Simulation summary

Al6P5As in P-4m2 by LDA => formation energy from the elements -0.6 eV atom⁻¹
CuSnO2 in P4mm, -3% [100] uniaxial strain by PBE+D3(BJ) => N(E) within ~0.2 eV of EF 0.408 states/eV per atom, average vF 3.510 10⁵ m/s, stress along the uniaxial loading direction (positive for tension) -4.026 GPa
NaCl-type magnesium selenide by HSE06@PBE => computed Eg^dir 3.534 eV [observed: MgSe (zincblende, F-43m): band gap = 4.0 eV]
GeSiC2 in R3m by PBE+D3(BJ) (remark: doubtful: it includes the strain energy of another functional's geometry) => formation energy from the elements 0.0 eV atom⁻¹
Pb6S3SeTe2 in P2/m, +1.5% equibiaxial strain in (001) by PBE => unit-cell parameter a 7.760 Å, unit-cell edge length b 4.478 Å, c-axis length 10.64 Å, mass per unit volume 7.518 g/cc, average distance from each atom to its closest neighbor 3.084 Å, minimum first-shell distance around S 3.006 Å
SnSi2 in I4/mmm by PBE => N(E) within ~0.2 eV of EF 0.491 states/eV per atom, average vF 11.63 10⁵ m/s, ΔE relative to P3m1 239.6 meV per atom
Cu5CoSn2 in Pmm2, P = 5 GPa by PBE => cell volume per atom 14 A^3/atom
iron(III) oxyfluoride (FeOF) in Pmn21 by r2SCAN => cell volume per atom 11 A^3/atom
SnCdO2 in P4mm by r²SCAN+D3(BJ) => cell volume per atom 17 A^3/atom
MgSnSb2 in Ima2 by PET-OMat-S (machine-learned potential) => cell volume per atom 28 A^3/atom
SnSc2Te4, 2D form by r2SCAN => CBM depth below vacuum 4.5 eV
TaMo in Cmmm by PET-MAD-S 1.6 (machine-learned potential) => cell volume per atom 17 A^3/atom
Zr4S3Se3Te2 in Pm by SCAN (remark: doubtful: it includes the strain energy of another functional's geometry) => formation energy from the elements -1.3 eV atom⁻¹
CsBiRe2O8 in P-3m1 by LDA => computed energy gap 0.0 eV
GeSi4C in Imm2 by PBE (remark: doubtful: it includes the strain energy of another functional's geometry) => formation energy from the elements 0.3 eV atom⁻¹
Sn3Ge5 in P-43m by MACE-MPA-0 (machine-learned potential) => empirically predicted hardness HV 3.258 GPa, vL (polycrystal) 3.870 km s⁻¹, polycrystalline transverse sound velocity 1.989 km s⁻¹, Debye temperature ΘD from the average sound velocity 220.0 K